{"formula": "P6/mmm MgB2(0001) on an I4/mcm CoSn2(110) substrate", "xc": "r²SCAN+rVV10", "work of interfacial separation [J m⁻²]": 2.38, "d_min (film–substrate) [angstrom]": 2.17, "Φ(MgB2) − Φ(CoSn2) [eV]": 1.49}
{"formula": "P6/mmm FeSn(0001)/F-43m AlSb(111)B Schottky contact", "xc": "r²SCAN+rVV10 with HSE06 band edges", "remark": "this method failed a lab check: a barrier's change between two metals on one substrate", "n-type SBH [eV]": 1.07, "p-type SBH [eV]": 0.485}
{"formula": "Fddd TiSi2(111)/P2_1/m In6S7(001) Schottky contact", "xc": "r²SCAN+rVV10 with HSE06 band edges", "remark": "this method failed a lab check: a barrier's change between two metals on one substrate", "n-type SBH [eV]": 0.169, "p-type SBH [eV]": 0.536}
{"formula": "P-4m2 AlInAs2(100) [zincblende (110)]/R-3m KSmS2(10-14) stack", "xc": "r²SCAN+rVV10 with HSE06 band edges", "remark": "4f levels left out", "ΔE_v (AlInAs2 relative to KSmS2) [eV]": 1.59, "ΔE_c (AlInAs2 relative to KSmS2) [eV]": -0.100}
{"formula": "Fm-3m LaS(100) on Im-3m W(100), fit 3", "xc": "r²SCAN+rVV10", "work of interfacial separation [J m⁻²]": 2.16, "d_min (film–substrate) [angstrom]": 2.51, "Φ(LaS) − Φ(W) [eV]": -2.39}
{"formula": "P6_3/mmc BN(0001) on a Fd-3m Ag2MoO4(110) substrate", "xc": "r²SCAN+rVV10", "work of interfacial separation [J m⁻²]": 0.381, "d_min (film–substrate) [angstrom]": 2.40, "interfacial dipole [eV]": -0.846}
{"formula": "P6/mmm TaB2(0001)/R-3m Sr3V2O8(0001) Schottky contact", "xc": "r²SCAN+rVV10 with HSE06 band edges", "remark": "this method failed a lab check: a barrier's change between two metals on one substrate", "n-type SBH [eV]": 0.439, "p-type SBH [eV]": 4.79}
{"formula": "I4/mmm Sr4As2O(001) on a P2_1/c La2SiO5(10-1) substrate", "xc": "r²SCAN+rVV10", "work of interfacial separation [J m⁻²]": 0.895, "d_min (film–substrate) [angstrom]": 2.37, "interfacial dipole [eV]": -0.159}
{"formula": "C2/c PrNbO4(010) on Cmcm Ta3N5(110)", "xc": "r²SCAN+rVV10 with HSE06 band edges", "remark": "4f levels left out", "ΔE_v (PrNbO4 relative to Ta3N5) [eV]": -2.57, "ΔE_c (PrNbO4 relative to Ta3N5) [eV]": 0.432}
{"formula": "Pna2_1 ZnGeN2(100) on a Fm-3m HfO2(111) substrate, fit 2", "xc": "r²SCAN+rVV10", "work of interfacial separation [J m⁻²]": 1.69, "d_min (film–substrate) [angstrom]": 1.78, "interfacial dipole [eV]": 0.605}
{"formula": "F-43m ZnSe(110)/I23 Bi12SiO20(110) stack", "xc": "r²SCAN+rVV10 with HSE06 band edges", "ΔE_v (ZnSe relative to Bi12SiO20) [eV]": 0.846, "ΔE_c (ZnSe relative to Bi12SiO20) [eV]": -0.183}
{"formula": "LiCu2Sn", "sg": "P6_3/mmc, hexagonal", "case": "partner: MgO(001), face: (1 0 1)", "xc": "r2SCAN", "work of adhesion to the (001) face of MgO calculated with the r²SCAN meta-GGA [J m⁻²]": 0.57, "wetting ratio on MgO(001) (r2SCAN)": 0.26}
{"formula": "BiPb/a-SiO2", "xc": "r²SCAN with HSE06 band edges", "remark": "a learned potential made the glass; doubtful", "p-type SBH [eV]": 5.29}
{"formula": "vertical WSTe/PtTeS heterostructure of monolayers", "xc": "HSE06 with r²SCAN's spin-orbit shift", "remark": "unreliable, as it has next to no gap", "calculated band gap E_g of PtTeS [eV]": 1.23, "calculated band gap E_g of WSTe [eV]": 1.65}
{"formula": "Im-3m W(100) on a P2/c InNbO4(010) substrate", "xc": "r²SCAN+rVV10", "d_min (film–substrate) [angstrom]": 2.05, "interfacial dipole [eV]": 0.610}
{"formula": "Ga4Bi3As", "sg": "P-43m", "xc": "r²SCAN+rVV10", "ΔE_f [eV/atom]": -0.06}